Calculated properties

formula & space group & system & method & remark & result & lab value \\
\hline
hafnium zirconate (HfZrO₄) & P4̄m2, No. 115 & neutral vacancy on the O sublattice (V(O)) (10-fold site), under +2.4% of biaxial strain in the (001) plane, 48-atom cell, from the pure elements & DFT-LDA & - & formation energy 6.38 eV & - \\
HfZrS₂Te₂ & Pm, No. 6 & 2D sheet, 2 layers & optB88-vdW & - & density of states within about 0.2 eV of the Fermi energy 0.153 states/eV per atom & - \\
In₂GaSb₃ & Imm2, No. 44 & (010) surface, 6.8 Å film & DFT (PBEsol) & - & calculated band-gap energy 0.00 eV & - \\
W₂SSe₃ & P3m1, No. 156 & P replacing S (P(S)), 1 in 4 & r2SCAN meta-GGA & - & calculated largest spacing between adjacent energy levels near the Fermi level 0.504 eV; calculated HOMO-LUMO energy gap ΔEHL 0.000 eV & - \\
zinc-blende AlP & F-43m & (110) surface, 17.5 Å film & DFT (PBE) & - & surface energy γ 0.89 J m⁻² & - \\
Al₁₀InGaN₁₂ & C2/m, No. 12 & - & DFT (PBEsol) & doubtful & electron effective mass 0.40 m₀ & - \\
ScBiSb₂Te₆ & - & 2D sheet & DFT (PBE) & doubtful & electron affinity χ 4.03 eV & - \\
InGaNAs & - & thin (112̄0)-oriented layer, about 7 Å thick (on the ordered crystal's own axes) & HSEsol & doubtful: this k-mesh is coarse for a metal & electron affinity χ 4.49 eV & - \\
antifluorite dirubidium selenide & Fm3̄m, No. 225 & - & r2SCAN meta-GGA & - & lattice parameter a 8.049 Å; density 3.183 g/cm^3; ⟨dNN⟩ 3.485 Å; separation of the closest pair of atoms 3.485 Å & a = 8.01 Å (cubic), density = 3.16 g/cm³ (cubic) \\
YLuSe₂F₂ & R3̄m, No. 166 & - & DFT (PBE) & - & compression modulus 68 GPa & - \\
WVS₄ & C2/m, No. 12 & 2D sheet, 3 layers & r²SCAN+D3(BJ)-ATM & - & work function φ 6.02 eV & - \\
α-lithium metaaluminate & - & (112̄0) surface, 12.7 Å film & DFT (PBE) & - & surface energy γ 1.96 J m⁻² & - \\
GeSi₃ & Cmcm, No. 63 & P replacing Si (P(Si)) (next to 2 Ge and 2 Si), 4.17% P & DFT (PBEsol) & - & calculated largest spacing between adjacent energy levels near the Fermi level 0.365 eV; calculated HOMO-LUMO energy gap ΔEHL 0.000 eV & - \\
CoFe & P2₁/m, No. 11 & neutral vacancy on the Fe sublattice (V(Fe)), 32-atom cell, Fe-rich & DFT (PBEsol) & - & formation energy 1.83 eV & - \\
strontium monosulfide (SrS) & - & thin (001)-oriented layer, about 12 Å thick & DFT (PBE) & - & electron affinity χ 2.01 eV & - \\
PtZnO₂ & P4/nmm, No. 129 & 2D sheet, 2 layers & HSE06@PBE & - & calculated Eg (direct) 2.335 eV & - \\